Ge2H12B2N2 (space group P21/c); r2SCAN+rVV10 (remark: doubtful); mh* (harmonic average over directions) 2.148 m₀
YMn3Ni2 (space group P6/mmm); v2-sregTM (remark: not the ground state); total magnetic moment per atom 0.80 μ_B/atom
C2N4O4S3 (space group C2/c), under 4.5 GPa; r2SCAN+D3(BJ); mh* (harmonic average over directions) 1.904 m₀
Bi2FeScO6 (space group P4/mmm), cell parameters taken from Bi2FeAlO6; PBEsol+SOC; total magnetic moment per atom 0.14 μ_B/atom